First-principles data

When solid In2(C2H7N2)2(Me)4 (C2H7N2 has SMILES CN(C)[NH-]) (molecular crystal, space group P-1, 1 formula unit per primitive cell, hypothetical packing copied from the Ga analogue) is calculated with rev-vdW-DF2 (remark: this method missed its lab check on differences between like compounds; melting and decomposition are ignored; this method overstates metal-organics' vapor pressures, on average over tenfold; the real compound may be bridged, and far less volatile; this functional's sublimation energies depend on the pseudopotentials), the common logarithm of the equilibrium vapor pressure in Pa at 0 °C is -1.1, the common logarithm of the equilibrium vapor pressure in Pa at 25 °C is 0.4, the common logarithm of the equilibrium vapor pressure in Pa at 50 °C is 1.7, the common logarithm of the equilibrium vapor pressure in Pa at 100 °C is 3.8 and the sublimation point at 1 Torr is 331 K.
We ran harmonic transition-state theory on rev-vdW-DF2 on *SiI3 → *SiI2 + *I on NbSi2(10-12) (Si-terminated) (remark: this method missed its lab check on barriers; the surface itself rearranges) and found that its base-10 logarithm of the per-site reverse rate constant in s⁻¹ at 300 °C and unit coverages is 6.6.
We ran r²SCAN on an O atom (bonded to 1 Ga and 3 Zn; 3.75 Å from the defect) at interstitial H (charge -1; as H on metal; nearest metals Ga at 1.6 Å, Ga at 2.0 Å, Zn at 2.6 Å, Zn at 3.1 Å and In at 3.3 Å) in amorphous In-Ga-Zn oxide (In:Ga:Zn = 2:1:3) (remark: not checked against measurements; a learned potential made the glass; usually not the lowest form at this charge; without the cell's charged background, about 0.2 eV higher per unit of positive charge; with the core hole its sign may differ) and found that its initial-state contribution to the O 1s binding energy shift from the average over O atoms in the defect-free film is 0.10 eV and its initial-state ΔBE(O 1s) vs. the same atom without the defect is -0.07 eV.
When the gas-phase reaction [CaMe2]2 → 2 CaMe2 is calculated with a collision-limit estimate on CCSD(T)//PBE0-D3(BJ) (remark: not checked against measurements), the log10 of the upper limit to the high-pressure-limit rate constant (s⁻¹) at 200 °C is -6.1, the log10 of the upper limit to the high-pressure-limit rate constant (s⁻¹) at 300 °C is -1.8 and the log10 of the upper limit to the high-pressure-limit rate constant (s⁻¹) at 400 °C is 1.2.
We ran LAK on r2SCAN geometries on InP (F-43m) at a substitutional Si doping level of 3.1×10²⁰ cm⁻³ (P-site dopant fraction x = 1.56%) (periodic array of neutral dopants, at the undoped r2SCAN+rVV10 lattice, no spin-orbit coupling) (remark: not checked against measurements) and found that its VBM energy of the doped crystal relative to the pristine VBM, after alignment at the host cores is 0.115 eV, its unfolded weight at the valence band edge Ev is 79 %, its percentage contribution of silicon to the valence band maximum (VBM) is 6.5 %, its change in CBM energy due to doping, with the host atom cores as reference is 0.039 eV, its spectral weight retained by the conduction band edge is 98 % and its CBM weight on Si is 0.4 %.
When a Cl atom (bonded to 3 Co of the surface; one of 2 alike) of reacted MoOCl4 (split into Cl2MoO (on Co) and 2 × Cl (on Co)) on bare Co(0001) surface (coverage 1.19 per nm²) is calculated with PBEsol ΔSCF on r2SCAN+rVV10 geometries (remark: not checked against measurements; other products may be lower), the Cl 2p3/2 binding energy plus the adsorbate-free surface's work function minus the 2p3/2 binding energy of Cl bonded to Mo in gaseous MoOCl4 is -2.08 eV.
When the etch step (*O)3Si(OH) + HCOOH(g) → (*O)2Si(OCHO)(OH) + *OH (HCOOH breaking the Si-O back bond) on α-cristobalite SiO2(101) at a single-silanol coverage of 4.9 groups/nm² (1.63 nm² cell) is calculated with HSE06-D3(BJ)//r2SCAN+rVV10 with a CCSD(T) cluster correction (remark: not checked against measurements), the adsorption energy ΔE_ads of the unreacted species (more negative = more strongly bound) is -0.80 eV and the ΔE_rxn from isolated reactants to product is 0.69 eV.
We ran r2SCAN+rVV10 on rescaled r2SCAN geometries on an O interstitial in RhAl (Pm-3m) (most stable site, O next to 2 Al, O taken from O2 gas) (remark: not checked against measurements) and found that its heat of solution without zero-point correction is 0.27 eV and its solution energy E_sol with r²SCAN ZPE is 0.30 eV.
When the aqueous-phase attack of the OH⁻ ion that cleaves the Si–N bond of Si(NHSiH3)3-NH2 (a cluster representing silicon nitride) (3 further explicit waters, etchant at 1 mol/L, associative path) is calculated with ωB97M-V/SMD//B3LYP-D4 (remark: this method missed its lab check; ωB97M-V's Si-N barriers are far below those from measured etch rates), the overall free-energy barrier ΔG‡ (25 °C, largest climb from the reactants or any earlier minimum) is 53.7 kJ mol⁻¹, the log10 of the Eyring rate constant per bond (s⁻¹) at 25 °C and 1 M etchant is 3.4 and the log10 of the dilute-limit bimolecular TST rate constant per bond in M⁻¹ s⁻¹ at 25 °C is 3.4.
When the reaction AlH3(N(CH3)3)* → AlH2(N(CH3)3)* + H* on Al-terminated θ-CuAl2(001) is calculated with optB88-vdW//rev-vdW-DF2 (remark: this method puts whole depositions too far uphill), the reaction energy E_rxn, non-interacting separate adsorbates is 0.31 eV.
We ran rev-vdW-DF2 on the reaction Ru(Cp)* → Ru(cyclo[CCHCHCHCH])* + H* on Ru(10-11) and found that its d(C–H) at the transition state for the bond being cleaved is 1.49 Å, its modulus of the imaginary harmonic frequency of the transition structure on a rigid slab is 770 cm^-1, its net QTAIM charge on the adsorbate in the transition state is -0.14 e and its ZPE difference between transition state and initial state is -0.19 eV.
We ran r2SCAN ΔSCF on a-InGaZnO (In:Ga:Zn = 2:2:1) (defect-free, quenched sample 8) (remark: such values missed their lab check; a learned potential made the glass) and found that its change in the mean O 1s − In 3d binding energy difference relative to crystalline In2O3 is 0.13 eV, its change in the average O 1s − Ga 2p binding energy difference relative to crystalline β-Ga2O3 is -0.31 eV and its change in the mean O 1s − Zn 2p binding energy difference relative to crystalline ZnO is -0.22 eV.
We ran r²SCAN on a Ga atom (with a share of the trapped electrons; neighbours O at 1.82, 1.85 and 1.87 Å; nearest metal In at 2.62 Å; 1.87 Å from the defect) at an O vacancy (charge 0; the missing O was bonded to 2 In and 1 Ga; nearest metals Ga at 1.9 Å, In at 1.9 Å, In at 2.4 Å, Zn at 3.3 Å and Zn at 3.4 Å) in low-density a-InGaZnO4 (ρ = 4.75 g/cm³) (remark: not checked against measurements; a learned potential made the glass; the structure isn't a minimum in HSE06; with the core hole its sign may differ) and found that its initial-state contribution to the Ga 1s binding energy shift from the average over Ga atoms in the defect-free film is -0.08 eV and its initial-state ΔBE(Ga 1s) vs. the same atom without the defect is -0.02 eV.
When an O atom (bonded to 1 In, 1 Ga and 2 Zn at 1.81 to 2.16 Å) in a-InGaZnO (In:Ga:Zn = 1:1:2) (defect-free, quenched sample 3) is calculated with r²SCAN (remark: such values missed their lab check; a learned potential made the glass), the oxygen-17 quadrupolar coupling C_Q is -1.63 MHz and the EFG asymmetry parameter η is 0.32.
When *SiBr2Cl → *SiBrCl + *Br on TaSi2(10-12) (Si-terminated) is calculated with harmonic transition-state theory on RPBE//rev-vdW-DF2, the base-10 logarithm of the forward reaction rate constant in s⁻¹ at 200 °C is 10.7, the base-10 logarithm of the forward reaction rate constant in s⁻¹ at 300 °C is 11.0, the base-10 logarithm of the forward reaction rate constant in s⁻¹ at 400 °C is 11.3 and the base-10 logarithm of the per-site reverse rate constant in s⁻¹ at 300 °C and unit coverages is 8.2.
We ran PBEsol+SOC + Landauer transport on IrAl (CsCl prototype) with Ir-for-Al substitution at the asymmetric (3 -4 0)/(2 -11 10) CSL boundary (Σ75, 52.2°) (lowest arrangement found, 2.98 antisite atoms per nm²) (remark: the same calculation in r2SCAN missed its lab check on pure metals' clean boundaries; may not be converged) and found that its specific resistance (resistance × area) is 8.80 fΩ m², its average electron reflection coefficient, incident from the (3 -4 0) grain is 72.8 %, its average electron reflection coefficient, incident from the (2 -11 10) grain is 73.1 % and its ballistic Landauer conductance per unit area is 0.08289 ×10¹⁵ S/m².
We ran HSE06 on a vacancy of O next to a vacancy of O in HfO2 (Pca21) (charge +1, spin 1/2, on the O site with 3 Hf at a mean 2.10 Å and the O site with 4 Hf at a mean 2.18 Å, about C1 symmetry, nucleus: O with 4 Hf at 2.12 to 2.29 Å, 2.12 Å from the atom with the most spin) (remark: the electron may be partly the host's own) and found that its atomic p spin population ρp (PAW sphere) is 0.008 electrons.
We ran HSE06 on r2SCAN geometries on an O atom (bonded to 1 In, 1 Ga and 2 Zn; 2.79 Å from the defect) at an O vacancy holding one H (charge -1; as H on metal; the missing O was bonded to 1 In and 3 Zn; nearest metals Zn at 1.6 Å, Zn at 1.8 Å, In at 2.0 Å, Zn at 2.2 Å and Zn at 3.1 Å) in a-InGaZnO (In:Ga:Zn = 5:1:6) (remark: such values missed their lab check; a learned potential made the glass; it may ionize in a larger cell; metals trap two of the electrons, and in HSE06 such forms are almost never as stable as charge +1) and found that its oxygen-17 quadrupolar coupling C_Q is 2.35 MHz.
We ran rev-vdW-DF2 on r2SCAN+rVV10 geometries on the reaction Si-C + CH3OH → Si-OCH3 + H-C of one molecule with one Si-C bond in amorphous hydrogenated silicon carbonitride (a-SiCN:H) containing 39 at.% hydrogen (Si36N22C28H54 model) (at one 1.92 Å bond picked for a low transition state, with the attacked Si bonded to 2 N and 2 C, and the leaving C to 1 H and 3 Si at angles of 93°, 102° and 146° to the bond) (remark: not checked against measurements; the glass is a bond-switching model) and found that its insertion energy of the intact molecule from the gas phase to a site beside the bond in the empty glass is -0.58 eV.
When a Si-on-N antisite defect in β-Si3N4 (on the N site with 3 Si neighbours at a mean 1.73 Å, net spin 0 μB at charge +1 and 1 μB at charge 0) is calculated with HISS (remark: one charge is never the lowest (negative U); this method missed its lab check), the E(+/0) - E_VBM is 4.20 eV and the E_CBM - E(+/0) is 2.42 eV.
We ran r2SCAN+rVV10//rev-vdW-DF2 on AlH2(N(CH3)2)/W(110) (remark: the same calculation in rev-vdW-DF2 missed its lab check on binding energies) and found that its harmonic-oscillator adsorption free energy at 10 Pa, 200 °C is -2.54 eV, its harmonic-oscillator adsorption free energy at 10 Pa, 300 °C is -2.25 eV and its harmonic-oscillator adsorption free energy at 10 Pa, 400 °C is -1.97 eV.
When gaseous ZrFCl3⁺ (doublet, cation of: trichlorofluorozirconium) is calculated with ωB97X-D3(BJ), the Zr-F internuclear distance is 1.848 Å, the shortest center-to-ligand Zr-Cl distance is 2.262 Å, the longest centre–ligand distance r_max(Zr–Cl) is 2.403 Å, the smallest chlorine–zirconium–chlorine angle is 67 °, the largest chlorine–zirconium–chlorine bond angle is 116 ° and the minimum bond angle θ(Cl–Zr–F) is 115 °.
We ran r2SCAN on r2SCAN+rVV10 geometries on a substrate-free HfO2 film 6 cation layers thick, cut parallel to the (101) plane of the tetragonal P42/nmc crystal (indexed on a 3.6 × 3.6 × 5.2 Å cell, bare, doped with 1 Nb for Hf and 1 N for O per 45 Å² cell, dopants in the second cation layer) (remark: not checked against measurements; the doped film is only metastable) and found that its solution energy (taking up monoclinic NbON and giving off monoclinic HfO2) is 0.393 eV per Nb and its doping-induced change in the vacuum level difference (dopant-side surface minus opposite surface) is 0.00 eV.
We ran r2SCAN ΔSCF on r2SCAN+rVV10 geometries on an F atom (in F3S; bonded to S; F-S 1.75 Å; one of 2 alike) of reacted SF6 (split into F3S (on Si) and 3 × F (on Si)) on adsorbate-free Si(100) with buckled Si-Si dimers in a p(2×2) arrangement (coverage 0.85 per nm²) (remark: its lab check passed, but had no case like this; other products may be lower) and found that its F 1s XPS binding energy referred to the vacuum level of the surface before adsorption and calibrated to a single measured peak is 689.31 eV.